An O atom (bonded to 2 In, 1 Ga and 1 Zn; 3.43 Å from the defect) at an O vacancy (charge +2; the missing O was bonded to 3 In and 1 Ga; nearest metals In at 2.0 Å, In at 2.2 Å, Ga at 2.8 Å, In at 2.8 Å and In at 3.5 Å) in non-crystalline InGaZnO$_4$ formed by cooling at 270 kelvin per picosecond was studied in DFT-r2SCAN (remark: not checked against measurements; a learned potential made the glass; the structure isn't a minimum in HSE06; includes a lasting rearrangement of the glass; without the cell's charged background, about 0.2 eV higher per unit of positive charge; with the core hole its sign may differ), where its initial-state ΔBE(O 1s) vs. the O mean in the defect-free film equals 0.72 eV and its O 1s binding energy shift in the initial-state approximation, relative to the same atom without the defect equals -0.20 eV.